{"compound": "elemental ruthenium", "space_group": "P63/mmc, #194", "system": "cleavage fracture on a (0001) plane decorated with Ta_Ru substitutional defects, 5.26 Ta atoms/nm² (1 per 3 primitive surface cells), charge-neutral supercell, cleaved between atomic layers 2.13 Å apart", "method": "DFT (r2SCAN)", "remark": "not checked against measurements", "change in rigid work of separation per Ta atom relative to the pure crystal [eV]": -0.20, "maximum traction under rigid separation [GPa]": 38.1, "peak traction change Δσ_max/σ_max,0 relative to the pure crystal [%]": -3.7}